DFT results

Formula & Case & Theory & Remark & Relative energy ΔE taking the bulk m-phase (P21/c) and isolated H2O at 0 K as zero [meV per cation] & Total energy of the corresponding bulk phase relative to the bulk m-phase (P21/c) [meV per cation] \\
\hline
substrate-free ZrO2 film with a thickness of 8 cation layers, cut parallel to the (110) plane of the polar Pca21 crystal & top and bottom surfaces each with 3 adsorbed H2O per 37 Å² cell, polar direction c & LDA on r2SCAN+rVV10 geometries & not checked against measurements & -164.4 & 40.1 \\